{"formula": "rhombohedral Ga₃Ge₂", "sg": "R3̄m", "case": "(101̄1) face, d_slab = 5.3 Å", "xc": "PBE", "average nearest-neighbor distance [Å]": 2.679, "film thickness t from the outermost nuclear positions [Å]": 2.531, "minimum interatomic distance [Å]": 2.631}
{"formula": "orthorhombic HfTaSi", "sg": "Fmmm", "case": "(110) face, d_slab = 8.9 Å", "xc": "PBE", "average nearest-neighbor distance [Å]": 2.654, "film thickness t from the outermost nuclear positions [Å]": 7.674, "minimum interatomic distance [Å]": 2.543}
{"formula": "tetragonal Fe₂Ni", "sg": "I4/mmm", "case": "(110) face, d_slab = 6.9 Å", "xc": "PBEsol", "average nearest-neighbor distance [Å]": 2.420, "film thickness t from the outermost nuclear positions [Å]": 5.159, "minimum interatomic distance [Å]": 2.406}
{"formula": "tetragonal ordered Zr₀.₅Hf₀.₅N", "sg": "P4/mmm", "case": "(110) face, d_slab = 9.1 Å", "xc": "PBEsol", "average nearest-neighbor distance [Å]": 2.199, "film thickness t from the outermost nuclear positions [Å]": 6.939, "minimum interatomic distance [Å]": 2.120}
{"formula": "GeSiN2O", "sg": "Cc", "case": "(010) surface, 11.2 Å film", "xc": "LDA", "average nearest-neighbor distance [Å]": 1.686, "film thickness t from the outermost nuclear positions [Å]": 9.923, "minimum interatomic distance [Å]": 1.613}
{"formula": "tetragonal CuBiOTe", "sg": "P4/nmm", "case": "(100) face, d_slab = 4.1 Å", "xc": "PBE", "average nearest-neighbor distance [Å]": 2.289, "film thickness t from the outermost nuclear positions [Å]": 2.489, "minimum interatomic distance [Å]": 2.123}
{"formula": "HgCd", "sg": "R-3m", "case": "(11-20) surface, 3.5 Å film", "xc": "PBE", "average nearest-neighbor distance [Å]": 3.073, "film thickness t from the outermost nuclear positions [Å]": 2.230, "minimum interatomic distance [Å]": 3.073}
{"formula": "rhombohedral Bi₂Se₃", "case": "two-dimensional (2D) nanosheet, layer count 3", "xc": "PBE+D3(BJ)", "average nearest-neighbor distance [Å]": 2.903, "height difference Δz between the highest and lowest atoms [Å]": 26.03, "average interlayer spacing [Å]": 9.510}
{"formula": "monoclinic ordered Sc₀.₇₅In₀.₂₅N", "sg": "C2/m", "case": "(010) face, d_slab = 6.4 Å", "xc": "PBEsol", "average nearest-neighbor distance [Å]": 2.081, "film thickness t from the outermost nuclear positions [Å]": 4.773, "minimum interatomic distance [Å]": 2.034}
{"formula": "TiGeSi", "sg": "P21/c", "case": "(010) surface, 4.9 Å film", "xc": "PBEsol", "average nearest-neighbor distance [Å]": 2.478, "film thickness t from the outermost nuclear positions [Å]": 3.520, "minimum interatomic distance [Å]": 2.432}
{"formula": "orthorhombic Ag₂CuSn", "sg": "Pmn2₁", "case": "(100) face, d_slab = 9.2 Å", "xc": "PBEsol", "average nearest-neighbor distance [Å]": 2.770, "film thickness t from the outermost nuclear positions [Å]": 7.124, "minimum interatomic distance [Å]": 2.668}
{"formula": "PbI2", "sg": "P63mc", "case": "sheet, 4 layers", "xc": "PBE+D3(BJ)", "average nearest-neighbor distance [Å]": 3.241, "height difference Δz between the highest and lowest atoms [Å]": 24.78, "average interlayer spacing [Å]": 6.993}
{"formula": "Mo₃SeS₅", "case": "two-dimensional (2D) nanosheet", "xc": "PBE", "average nearest-neighbor distance [Å]": 2.425, "height difference Δz between the highest and lowest atoms [Å]": 3.288, "cell length a [Å]": 5.548, "Se–neighbour distance averaged over the 3 closest atoms [Å]": 2.541, "S–neighbour distance averaged over the 3 closest atoms [Å]": 2.412}
{"formula": "alpha-MoSi₂", "case": "(001) face, d_slab = 7.8 Å", "xc": "LDA", "average nearest-neighbor distance [Å]": 2.508, "film thickness t from the outermost nuclear positions [Å]": 6.229, "minimum interatomic distance [Å]": 2.491}
{"formula": "ordered Hf₀.₇₅Zr₀.₂₅SnSe₄", "case": "two-dimensional (2D) nanosheet", "xc": "PBEsol", "average nearest-neighbor distance [Å]": 2.673, "height difference Δz between the highest and lowest atoms [Å]": 3.187, "cell length a [Å]": 13.32, "cell parameter along the b axis [Å]": 14.81, "Hf–neighbour distance averaged over the 6 closest atoms [Å]": 2.665, "Zr–neighbour distance averaged over the 6 closest atoms [Å]": 2.688}
{"formula": "orthorhombic Nb₂W₃", "sg": "Fmmm", "case": "(010) face, d_slab = 9.0 Å", "xc": "PBEsol", "average nearest-neighbor distance [Å]": 2.710, "film thickness t from the outermost nuclear positions [Å]": 6.817, "minimum interatomic distance [Å]": 2.652}
{"formula": "hcp Pt", "sg": "P6₃/mmc", "case": "(112̄0) face, d_slab = 5.5 Å", "xc": "PBE", "average nearest-neighbor distance [Å]": 2.548, "film thickness t from the outermost nuclear positions [Å]": 3.728, "minimum interatomic distance [Å]": 2.548}
{"formula": "orthorhombic AuIn₂Sn₂", "sg": "Fmm2", "case": "(010) face, d_slab = 7.3 Å", "xc": "PBEsol", "average nearest-neighbor distance [Å]": 3.017, "film thickness t from the outermost nuclear positions [Å]": 5.102, "minimum interatomic distance [Å]": 2.854}
{"formula": "orthorhombic ordered Ga₀.₄Al₀.₆", "sg": "Immm", "case": "(010) face, d_slab = 10.3 Å", "xc": "PBEsol", "average nearest-neighbor distance [Å]": 2.800, "film thickness t from the outermost nuclear positions [Å]": 8.521, "minimum interatomic distance [Å]": 2.772}
{"formula": "TiSiO4", "sg": "Cmmm", "case": "(010) surface, 9.5 Å film", "xc": "PBE", "average nearest-neighbor distance [Å]": 1.833, "film thickness t from the outermost nuclear positions [Å]": 8.692, "minimum interatomic distance [Å]": 1.718}
{"formula": "orthorhombic NiGe", "sg": "Pnma", "case": "(001) surface, 5.7 Å film", "xc": "PBEsol", "average nearest-neighbor distance [Å]": 2.317, "film thickness t from the outermost nuclear positions [Å]": 4.450, "minimum interatomic distance [Å]": 2.301}
{"formula": "tetragonal ordered GaP₀.₅As₀.₅", "sg": "P4̄m2", "case": "(100) face, d_slab = 5.9 Å", "xc": "PBEsol", "average nearest-neighbor distance [Å]": 2.380, "film thickness t from the outermost nuclear positions [Å]": 4.492, "minimum interatomic distance [Å]": 2.340}
{"formula": "PdSe", "sg": "P63/mmc", "case": "(11-20) surface, 3.9 Å film", "xc": "PBE", "average nearest-neighbor distance [Å]": 2.508, "film thickness t from the outermost nuclear positions [Å]": 2.360, "minimum interatomic distance [Å]": 2.508}
{"formula": "TiS2", "sg": "P63/mmc", "case": "sheet, 1 layer", "xc": "PBE+D3(BJ)", "average nearest-neighbor distance [Å]": 2.436, "height difference Δz between the highest and lowest atoms [Å]": 3.027, "cell length a [Å]": 3.305}
{"formula": "tetragonal Pb₄SnSe₅", "sg": "I4/mmm", "case": "(110) face, d_slab = 12.1 Å", "xc": "PBEsol", "average nearest-neighbor distance [Å]": 2.865, "film thickness t from the outermost nuclear positions [Å]": 9.103, "minimum interatomic distance [Å]": 2.772}
{"formula": "hexagonal TaSi₂", "case": "(0001) face, d_slab = 6.6 Å", "xc": "PBEsol", "average nearest-neighbor distance [Å]": 2.591, "film thickness t from the outermost nuclear positions [Å]": 4.519, "minimum interatomic distance [Å]": 2.541}
{"formula": "alpha-PbO2-type TiO₂", "case": "(001) face, d_slab = 9.8 Å", "xc": "PBEsol", "average nearest-neighbor distance [Å]": 1.830, "film thickness t from the outermost nuclear positions [Å]": 8.915, "minimum interatomic distance [Å]": 1.810}
{"formula": "trigonal Pb₃SSe₂", "sg": "P3̄m1", "case": "(112̄0) face, d_slab = 6.5 Å", "xc": "PBE", "average nearest-neighbor distance [Å]": 2.895, "film thickness t from the outermost nuclear positions [Å]": 4.268, "minimum interatomic distance [Å]": 2.767}
{"formula": "PtBi2", "sg": "I4/mmm", "case": "(100) surface, 10.2 Å film", "xc": "PBEsol", "average nearest-neighbor distance [Å]": 2.808, "film thickness t from the outermost nuclear positions [Å]": 8.107, "minimum interatomic distance [Å]": 2.691}
{"formula": "CuAsS", "case": "(001) thin film, t ≈ 11 Å, outermost As atoms replaced with Ag", "xc": "PBEsol", "average nearest-neighbor distance [Å]": 2.240, "height difference Δz between the highest and lowest atoms [Å]": 8.651, "nearest-neighbor distance between a substituted site and the rest of the film [Å]": 2.373}
{"formula": "monoclinic NbO₂", "sg": "C2/m", "case": "(100) face, d_slab = 12.2 Å", "xc": "r2SCAN", "average nearest-neighbor distance [Å]": 1.916, "film thickness t from the outermost nuclear positions [Å]": 11.91, "minimum interatomic distance [Å]": 1.777}
{"formula": "delta-AuSn", "sg": "P63/mmc", "case": "(11-20) surface, 6.5 Å film", "xc": "LDA", "average nearest-neighbor distance [Å]": 2.773, "film thickness t from the outermost nuclear positions [Å]": 4.311, "minimum interatomic distance [Å]": 2.737}